DFT results

At the r²SCAN+D3(BJ) level, corundum-type dirhodium trioxide (under biaxial strain of +3% in the (0001) plane, other dimensions fixed) shows a lowest ω_opt(Γ) (< 0 if imaginary) of 190.1 cm^-1.